HSE gives Mo on Si's site in 3C-SiC (space group F-43m) (3C polytype, charge 0, spin 1, about Td symmetry, nucleus: Si with 4 C at 1.89 Å, 4.36 Å from the atom with the most spin, mean of 6 alike) (remark: the isotropic part lacks core polarization) a principal ²⁹Si hyperfine value (smallest in size) of -0.65 MHz, a principal ²⁹Si hyperfine value (middle in size) of -0.65 MHz and a principal ²⁹Si hyperfine value (largest in size) of -1.21 MHz.

HSE predicts that Re on Si's site in α-quartz SiO2 (space group P3221) (charge 0, spin 1/2, about C2 symmetry, nucleus: Si with 4 O at 1.60 to 1.63 Å, 3.13 Å from the atom with the most spin, mean of 2 alike) (remark: the isotropic part lacks core polarization) has a principal ²⁹Si hyperfine value (smallest in size) of -2.78 MHz, a principal ²⁹Si hyperfine value (middle in size) of -3.30 MHz and a principal ²⁹Si hyperfine value (largest in size) of -5.49 MHz.

HSE predicts that Se at a substitutional site complexed with Al at a substitutional site in diamond cubic silicon (space group Fd-3m) (charge 0, spin 1/2, about C3v symmetry, nucleus: Si with 4 Si at 2.36 Å, 3.86 Å from the atom with the most spin, mean of 3 alike) (remark: probably depends on the cell's size; the isotropic part lacks core polarization) has a principal ²⁹Si hyperfine value (smallest in size) of -11.1 MHz, a principal ²⁹Si hyperfine value (middle in size) of -11.3 MHz and a principal ²⁹Si hyperfine value (largest in size) of -13.2 MHz.